Calculations on orthorhombic Hf3Ga2Sb (space group Pbcm) with r²SCAN yield a plasma frequency of 2.52 eV, a rms Fermi velocity of 3.16 ×10⁵ m/s, a resistivity times mean free path of 26.7 ×10⁻¹⁶ Ω m², a lowest plasma frequency of 1.77 eV, a highest plasma frequency of 3.40 eV and a resistivity times mean free path along best axis of 16.0 ×10⁻¹⁶ Ω m². Calculations on monoclinic La6Pt3Te (space group P21/m) with r²SCAN yield a mean Bader charge (La) of 1.30 e, a mean Bader charge (Pt) of -2.12 e and a mean Bader charge (Te) of -1.42 e. Calculations on orthorhombic Y2In3Ge3 (space group Pmmm) with r²SCAN (remark: metallic, and in good metals electrons carry most of the heat) yield a bulk over shear modulus of 2.76, a longitudinal sound speed of 3.86 km/s, a transverse sound speed of 1.91 km/s, a mean sound speed of 2.14 km/s, a Debye temperature of 227 K and a minimum lattice thermal conductivity of 0.54 W/(m K). With r²SCAN, we obtain for VMoAs4 (space group Cm) a mean Bader basin volume (V) of 9.9 Å³, a mean Bader basin volume (Mo) of 14.1 Å³ and a mean Bader basin volume (As) of 18.8 Å³. With r2SCAN+rVV10, we obtain for rhombohedral KTlGa2Br8 (space group R-3) an electrons per atom (filled shells, K 3p) of 6.0, a band centre from the valence band top (filled shells, K 3p) of -11.92 eV, an electrons per atom (filled shells, Tl 6s) of 2.0, a band centre from the valence band top (filled shells, Tl 6s) of -3.19 eV, an electrons per atom (filled shells, Tl 6p) of 0.6 and an electrons per atom (filled shells, Ga 4s) of 0.9. Calculations on monoclinic C6H6ONBr (space group P21) with r2SCAN+rVV10 yield a quadrupole coupling size (N) of 4.21 MHz, a highest NQR line (N) of 3.35 MHz, a field gradient Vzz (Br) of 75.2 ×10²¹ V/m², a field gradient's asymmetry (Br) of 0.07, a quadrupole coupling size (Br) of 561 MHz and a highest NQR line (Br) of 281 MHz. With r²SCAN, we obtain for hexagonal Sr2Rh12Si7 (space group P-6) a mean Bader charge (Sr) of 1.35 e, a mean Bader charge (Rh) of -0.69 e and a mean Bader charge (Si) of 0.80 e. Calculations on orthorhombic Mg2RhAu5 (space group Pbam) with r²SCAN yield a states at the Fermi level of 0.21 per eV per atom. Calculations on monoclinic RbBiGeS4 (space group P21/c) with r2SCAN+rVV10 yield an elastic constant (C11) of 60.7 GPa, an elastic constant (C12) of 7.8 GPa, an elastic constant (C13) of 11.3 GPa, an elastic constant (C22) of 51.7 GPa, an elastic constant (C23) of 6.6 GPa and an elastic constant (C33) of 40.7 GPa. Calculations on trigonal ZrCu2P2 (space group P-3m1) with r²SCAN yield a mean Bader charge (Zr) of 1.81 e, a mean Bader charge (Cu) of 0.28 e and a mean Bader charge (P) of -1.18 e. With r²SCAN, we obtain for hexagonal PrRhSn (space group P-62m) a plasma frequency of 2.85 eV, a rms Fermi velocity of 2.96 ×10⁵ m/s, a resistivity times mean free path of 20.3 ×10⁻¹⁶ Ω m², a lowest plasma frequency of 2.62 eV, a highest plasma frequency of 3.27 eV and a resistivity times mean free path along best axis of 15.3 ×10⁻¹⁶ Ω m². Calculations on MgZnCoF6 (space group P-31c) with r2SCAN+U yield an electron density of states mass of 27 m_e, an effective density of conduction states at 300 K of 3.4e+21 per cm³, a distance to the next conduction band of its spin of 0.00 eV, a distance to the conduction bottom of the other spin of 0.22 eV, a hole density of states mass of 41 m_e and an effective density of valence states at 300 K of 6.6e+21 per cm³.